According to transition-state theory on HSE06-D3(BJ)//r²SCAN+rVV10, HfCl4 adsorbed on a full inhibitor layer of acetylacetone (enol) (bound by Hacac + NH2* → C5H7O2* + NH3; 3.4 per nm²) on a-Si3N4 with an areal density of 4.3 per nm² for NH2 and 4.3 per nm² for NH (A = 1.16 nm², P = 10 Pa) (remark: not checked against measurements; one patch of a glass that a learned potential made; the slab has a lower form; with estimated vibrations) has a log10 of the equilibrium site occupancy (fraction of sites) by the intact molecule at 250 °C, neglecting reactions of -0.5. According to HSE06-D3(BJ)//r²SCAN+rVV10, the etch step (*Ge)(*Si)SiCl2 → the surface without it + SiCl2(g) (SiCl2 leaving; once the site has reacted with 1 HCl) on Cl-terminated Si0.5Ge0.5(100)-(2×1) surface with one Cl per dimer atom (surface area of 1.22 nm² per cell) (remark: r2SCAN+rVV10 missed its lab check on desorption; includes the strain of a crowded layer; one random arrangement of the alloy) has a ΔE_rxn including desorption of the products of 3.16 eV. At the transition-state theory on rev-vdW-DF2//r²SCAN+rVV10 level, the reaction O-H* + MoOF4 → O-MoF4(OH)* on non-crystalline Ta2O5 with 4.7 surface OH groups per square nanometer (A = 1.27 nm², P = 10 Pa) (remark: this method missed its lab check on sticking probabilities; a lower path may exist; a proton moves first, over the path's highest saddle; includes a surface proton's move; one patch of a glass that a learned potential made; other bonds change too; the slab has a lower form) shows a log10 of the forward rate constant from the adsorbed state (s⁻¹) at 250 °C of 10.9. According to HSE06-D3(BJ)//r²SCAN+rVV10, the etch step *Hf + *OH + HBr(g) → *Hf-Br + H2O(g) (HBr turning OH into H2O; once the site has reacted with 1 HBr) on bare (001) surface of monoclinic HfO2 (surface area of 1.06 nm² per cell) (remark: not checked against measurements; the reference surface relaxed to a lower form; the surface is metastable, as it has a lower form) has an adsorption energy E_ads prior to reaction, with negative values for exothermic adsorption of -0.69 eV, a net reaction energy including product desorption, relative to the separated reactants of -0.34 eV, an energy of the adsorbed products relative to the separated reactants, before desorption of -0.72 eV and a desorption energy of the gaseous reaction product of 0.38 eV. According to PBEsol ΔSCF on r²SCAN+rVV10 geometries, a Ga atom (in CH4GaO; bonded to C and O, and to 2 O of the surface) of the adsorbed product of the step O-GaMe2* + H2O → O-GaMe(OH)* + CH4 (earlier: GaMe3 binds at O-H and loses Me as CH4) on non-crystalline InGaZnO4 carrying 6.9 OH per nm² of surface (at a coverage of 0.86/nm²) (remark: its lab check passed, but had no case like this; one small patch, and a learned potential made the glass; the surface is metastable, as it has a lower form; its calibration, in a metal, may not carry over; the product may have lower forms) has a binding energy E_b of the gallium 2p3/2 level with respect to the vacuum level of the surface without adsorbates (calibrated to one measured line) of 1122.27 eV. At the B2GP-PLYP-D3(BJ)//ωB97X-D3(BJ) level, gaseous Co(MeCp)(CO) (name: carbonyl(methylcyclopentadienyl)cobalt) (remark: not checked against measurements; the double hybrid and the other functionals disagree; spin-contaminated; an electronic state is unsure) shows an EA (vertical) of -0.47 eV. According to r²SCAN+rVV10, the reaction O-H* + Mo(PhEt)2 → O-Mo(PhEt)(PhEt·H)* (Mo(PhEt)2 = bis(ethylbenzene)molybdenum) at a full inhibitor layer of acetic acid (bound by AcOH + OH* → C2H3O2* + H2O; 3.4 per nm²), less one molecule per cell, on non-crystalline SiO2 with 4.1 surface OH groups per square nanometer (A = 1.45 nm² per cell) (remark: an unconfirmed saddle; one patch of a glass that a learned potential made; the slab has a lower form) has a H–C distance of the forming or breaking bond in the activated complex of 1.48 angstrom, a Mo–O distance of the forming or breaking bond in the activated complex of 2.34 angstrom, an O–H distance of the forming or breaking bond in the activated complex of 1.23 angstrom and a Mo–C distance of the forming or breaking bond in the activated complex of 2.41 angstrom. According to ωB97M-V without VV10//ωB97X-D3(BJ), gaseous MoH2F3 (name: trifluorodihydridomolybdenum) has a dipole moment of 0.47 D. At the B3LYP-D4/C-PCM level, the third transition state in the aqueous cleavage of the Si-O bond of Si(OH)3-OAl(OH)2(H2O) (a cluster model of a silicate of Al) by acid hydrolysis with H3O⁺ (3 further explicit waters, etchant at 1 mol/L, associative path; at this point: Si-O breaks) shows a Si–O_LG distance (LG: leaving group) of 2.331 angstrom and an abs(ν_imag) of 136 1/cm. At the ωB97M-V//ωB97X-D3(BJ) level, removal of one neutral chlorine atom from gaseous GeOCl⁻ to leave GeO⁻ (remark: not checked against measurements) shows a dissociation energy (T = 0 K) of 4.70 eV. At the r²SCAN+rVV10 level, Ce-substituted Pca2₁ HfO2, 9.38% of cation sites (relaxed lattice parameters and positions (zero stress), one Hf29Ce3O64 SQS, no configurational averaging) shows a Born effective charge Z* of Ce (average) of 5.47 e, a Born effective charge Z* of Hf (average) of 5.25 e and a Born effective charge Z* of O (average) of -2.64 e. According to r²SCAN, Sn-substituted Pca2₁ ZrO2, 25% of cation sites (0 GPa, one Zr24Sn8O64 quasirandom supercell, spatially uniform +P to −P switching, cross-plane oxygen motion through Pbcm) (remark: not checked against measurements) has a transition-state energy for polarization switching, relative to the initial polar state of 162.3 meV per formula unit, a ΔE between final and initial polarization states, E_final − E_initial, with dopants kept on their original sites of 1.6 meV per formula unit and a spontaneous polarisation along c, taken as half the switched charge of 88.3 μC/cm². At the r²SCAN-D4//ωB97X-D3(BJ) level, the MnH(CO) + CO dissociation channel of the isolated MnH(CO)2 molecule (remark: not checked against measurements; a ground state's spin is unsure) shows a bond dissociation energy at 0 K of 0.89 eV. According to PBEsol + non-self-consistent spin-orbit coupling on rescaled r²SCAN geometries, an isolated 1.77 nm thick (001) slab of tetragonal As1 Nb1 in I41md, #109 (non-symmetric slab, 12 layers of atoms, niobium-terminated upper face decorated with ordered hydrogen adatoms at an areal density of 8.3 nm⁻²) (remark: functionals differ widely on its moments) has an electronic density of states D(E_F) per atom of the conducting material of 0.414 states/(eV atom). According to LC-ωPBE-D3(BJ)/SMD//B3LYP-D4, the aqueous oxidation of the Si-Si bond of SiH2-SiH2 in the ring SiH2(SiH2)5 (a cluster model of amorphous silicon) by HO2⁻ (reactants plus 3 explicit H2O, etchant conc. 1 M, multistep oxidative route) (remark: this method missed its lab check; the change with temperature is unreliable) has a log10 of the reaction rate per bond in 1/s from the Eyring equation at 80 °C with 1 M etchant of 0.6. According to unimolecular rate theory on PBE0-D3(BJ), gaseous RuF3 (partial pressure 10 Pa in 100 Pa of N2) (remark: the same calculation in ωB97M-V missed its lab check on main-group rates; spin-orbit coupling is treated only roughly) has a decadic logarithm of the maximum total rate coefficient for single-step unimolecular decomposition in s⁻¹ at 100 °C of -29.7, a decadic logarithm of the maximum total rate coefficient for single-step unimolecular decomposition in s⁻¹ at 200 °C of -20.9, a decadic logarithm of the maximum total rate coefficient for single-step unimolecular decomposition in s⁻¹ at 300 °C of -15.2 and a decadic logarithm of the maximum total rate coefficient for single-step unimolecular decomposition in s⁻¹ at 400 °C of -11.3.